a-InGaZnO4 cooled at a rate of 3 × 10¹² K/s, O atom (bonded to 2 In and 1 Ga; to 2 In and 2 Ga without the defect; 3.22 Å from the defect) at an O vacancy (charge 0; the missing O was bonded to 1 In, 1 Ga and 2 Zn; nearest metals Zn at 1.4 Å, Zn at 1.7 Å, In at 2.3 Å, Ga at 2.7 Å and Ga at 3.1 Å) | HSE06 on r2SCAN geometries (remark: such values missed their lab check; a learned potential made the glass; includes a lasting rearrangement of the glass) | electric quadrupole coupling constant C_Q of the O-17 nucleus: 2.93 MHz
a-InGaZnO (In:Ga:Zn = 1:2:1), O atom (bonded to 2 Ga and 1 Zn; 3.83 Å from the defect) at interstitial H (charge +1; as a hydroxyl; nearest metals Ga at 2.3 Å, Zn at 2.4 Å, Ga at 2.5 Å, Zn at 2.7 Å and Ga at 2.9 Å) | HSE06 on r2SCAN geometries (remark: such values missed their lab check; a learned potential made the glass; the sign means little, as η is near 1) | electric quadrupole coupling constant C_Q of the O-17 nucleus: 2.59 MHz
a-InGaZnO (In:Ga:Zn = 1:4:1), O atom (bonded to 1 In and 2 Ga; 2.66 Å from the defect) at interstitial H (charge -1; as a hydroxyl; nearest metals Ga at 2.4 Å, In at 2.4 Å, Ga at 2.6 Å, Ga at 2.7 Å and Ga at 3.3 Å) | HSE06 on r2SCAN geometries (remark: such values missed their lab check; a learned potential made the glass; metals trap two of the electrons, and in HSE06 such forms are almost never as stable as charge +1; includes a lasting rearrangement of the glass) | electric quadrupole coupling constant C_Q of the O-17 nucleus: 6.26 MHz
a-InGaZnO (In:Ga:Zn = 1:1:2), O atom (bonded to 1 In, 1 Ga and 1 Zn; 2.81 Å from the defect) at interstitial H (charge -1; as H on metal; nearest metals Zn at 1.7 Å, In at 1.9 Å, Ga at 2.9 Å, Zn at 3.4 Å and Zn at 3.5 Å) | HSE06 on r2SCAN geometries (remark: such values missed their lab check; a learned potential made the glass; usually not the lowest form at this charge) | electric quadrupole coupling constant C_Q of the O-17 nucleus: 4.83 MHz
a-InGaZnO (In:Ga:Zn = 2:1:1), O atom (bonded to 3 In and 1 Zn; 3.36 Å from the defect) at an O vacancy holding one H (charge +1; as H on metal; the missing O was bonded to 2 In and 2 Zn; nearest metals Zn at 1.8 Å, Zn at 2.0 Å, In at 2.3 Å, In at 2.6 Å and Ga at 3.4 Å) | LAK on r2SCAN geometries (remark: such values missed their lab check; a learned potential made the glass) | electric quadrupole coupling constant C_Q of the O-17 nucleus: 3.58 MHz
a-InGaZnO (In:Ga:Zn = 1:3:2), O atom (bonded to 3 Ga; 2.84 Å from the defect) at an O vacancy holding two H (charge +2; as one H on metal and a hydroxyl; the missing O was bonded to 2 Ga and 1 Zn; nearest metals Ga at 1.9 Å, Ga at 2.0 Å, Zn at 2.9 Å, Ga at 3.3 Å and Ga at 3.3 Å) | r²SCAN (remark: such values missed their lab check; a learned potential made the glass) | electric quadrupole coupling constant C_Q of the O-17 nucleus: 5.99 MHz | EFG asymmetry parameter η: 0.10
a-InGaZnO (In:Ga:Zn = 4:2:3), O atom (bonded to 1 In, 1 Ga and 2 Zn; 2.70 Å from the defect) at interstitial H (charge -1; as H on metal; nearest metals In at 1.8 Å, In at 2.2 Å, Zn at 2.4 Å, In at 2.5 Å and In at 3.1 Å) | LAK on r2SCAN geometries (remark: such values missed their lab check; a learned potential made the glass; usually not the lowest form at this charge) | electric quadrupole coupling constant C_Q of the O-17 nucleus: -2.03 MHz
a-InGaZnO (In:Ga:Zn = 5:1:3), O atom (bonded to 2 In, 1 Ga and 1 Zn; 3.41 Å from the defect) at interstitial H (charge +1; as a hydroxyl; nearest metals In at 2.5 Å, In at 2.6 Å, In at 2.7 Å, In at 2.7 Å and In at 3.0 Å) | r²SCAN (remark: such values missed their lab check; a learned potential made the glass) | electric quadrupole coupling constant C_Q of the O-17 nucleus: -3.65 MHz | EFG asymmetry parameter η: 0.13
amorphous In-Ga-Zn oxide (In:Ga:Zn = 2:2:1), O atom (bonded to 1 In, 2 Ga and 1 Zn at 1.85 to 2.45 Å), defect-free, quenched sample 3 | r²SCAN (remark: such values missed their lab check; a learned potential made the glass; the sign means little, as η is near 1) | electric quadrupole coupling constant C_Q of the O-17 nucleus: -2.84 MHz | EFG asymmetry parameter η: 0.92
amorphous-phase Ga2O3, O atom (bonded to 3 Ga; 3.24 Å from the defect) at an O vacancy holding one H (charge -1; as H on metal; the missing O was bonded to 3 Ga; nearest metals Ga at 1.7 Å, Ga at 1.9 Å, Ga at 2.2 Å, Ga at 2.7 Å and Ga at 3.2 Å) | r²SCAN (remark: such values missed their lab check; a learned potential made the glass; metals trap two of the electrons, and in HSE06 such forms are almost never as stable as charge +1) | electric quadrupole coupling constant C_Q of the O-17 nucleus: 4.86 MHz | EFG asymmetry parameter η: 0.49
amorphous In-Ga-Zn oxide (In:Ga:Zn = 2:1:2), O atom (bonded to 1 In, 1 Ga and 1 Zn; 3.50 Å from the defect) at an O vacancy holding two H (charge 0; as two H on metals; the missing O was bonded to 2 In and 2 Zn; nearest metals In at 2.2 Å, In at 2.2 Å, Zn at 2.6 Å, Zn at 3.1 Å and In at 3.7 Å) | r²SCAN (remark: such values missed their lab check; a learned potential made the glass) | electric quadrupole coupling constant C_Q of the O-17 nucleus: 4.12 MHz | EFG asymmetry parameter η: 0.39
amorphous In-Ga-Zn oxide (In:Ga:Zn = 1:1:4), O atom (neighbours Ga at 1.86 Å (which has 4 O), Zn at 2.07 Å (4 O), Zn at 2.09 Å (4 O), In at 2.19 Å (5 O); 2.15 Å from the defect) at an O vacancy (charge 0; the missing O was bonded to 1 In, 1 Ga and 1 Zn; nearest metals In at 1.9 Å, Zn at 2.0 Å, Ga at 2.0 Å, Zn at 3.2 Å and Zn at 3.3 Å) | LAK on r2SCAN geometries (remark: such values missed their lab check; a learned potential made the glass; it may ionize in a larger cell) | electric quadrupole coupling constant C_Q of the O-17 nucleus: -2.90 MHz | EFG asymmetry parameter η: 0.59